Computed values

| compound | space group | system | functional | remark | result |
|---|---|---|---|---|---|
| m-hafnium dioxide | - | vacancy–Ti complex (VO–TiHf), lowest formation energy configuration for each q | r2SCAN meta-GGA | not checked against measurements | relaxation volume in charge state +2 with the Fermi level at the valence band maximum -5.2 Å3; relaxation volume in charge state +2 with the Fermi level at the conduction band minimum -3.5 Å3; slope of defect formation energy vs. (001) biaxial tensile strain, charge state +2, Fermi level at VBM 109 meV/%; strain derivative of the defect formation energy under uniaxial tension along [100], charge state +2, Fermi level at the VBM 66 meV/% |
| 4H-carborundum | - | F–Al complex (FC–AlSi), lowest formation energy configuration for each q | HSE06 hybrid DFT | not checked against measurements | Ω_rel at q = 0 7.0 Å3; biaxial strain coefficient of the formation energy, (001) plane, tensile strain positive, charge state q = 0 -71 meV/%; lowest slope of formation energy vs. tensile strain among defect orientations, uniaxial stress along [100], charge 0 -74 meV/%; dE_f/dε for uniaxial stress ∥ [100] (ε > 0 in tension, q = 0, max. over orientations) 65 meV/% |
| alpha-Al2O3 | R-3c | C on Al's site next to C on O's site, in its lowest form at each charge | r2SCAN meta-GGA | not checked against measurements | Ω_rel at q = 0 3.0 Å3 |
| titanium monocarbide | Fm-3m, cubic | Ti vacancy (v_Ti) diffusion, matrix self-diffusion | r2SCAN meta-GGA | - | ground-state relaxation volume -1.0 Å3; defect relaxation volume in the saddle-point configuration 4.2 Å3 |
| α-quartz SiO2 | P3221 | B on Si's site next to Mg on Si's site, in its lowest form at each charge | r2SCAN meta-GGA | not checked against measurements | relaxation volume in charge state -1 with the Fermi level at the valence band maximum 17.6 Å3; relaxation volume in charge state -1 with the Fermi level at the conduction band minimum 2.7 Å3; slope of defect formation energy vs. (001) biaxial tensile strain, charge state -1, Fermi level at VBM -72 meV/%; lowest slope of formation energy vs. tensile strain among defect orientations, uniaxial stress along [100], charge -1, Fermi level at the valence band maximum -77 meV/%; strain coefficient of the formation energy (tension positive) for uniaxial loading along [100] with free lateral relaxation, most positive over orientations, charge -1, Fermi level at EV 3 meV/% |
| diamond cubic Si | Fd-3m | Au on Si's site next to N on Si's site, in its lowest form at each charge | HSE06 hybrid DFT | - | relaxation volume in charge state -1 with the Fermi level at the valence band maximum -17.9 Å3; relaxation volume in charge state -1 with the Fermi level at the conduction band minimum -15.1 Å3; lowest (most negative or least positive) strain derivative of the formation energy among defect orientations, (001) biaxial tension, charge state -1, Fermi level at the valence band maximum 87 meV/%; largest (most positive) strain derivative of the formation energy among defect orientations, (001) biaxial tension, charge state -1, Fermi level at the valence band maximum 163 meV/%; lowest slope of formation energy vs. tensile strain among defect orientations, uniaxial stress along [110], charge -1, Fermi level at the valence band maximum 28 meV/%; strain coefficient of the formation energy (tension positive) for uniaxial loading along [110] with free lateral relaxation, most positive over orientations, charge -1, Fermi level at EV 125 meV/% |